Calculations on Zn<sub>4</sub>InGaO<sub>7</sub> in P6<sub>3</sub>/mmc with r2SCAN meta-GGA yield a volume of 11.8 Å³ per atom.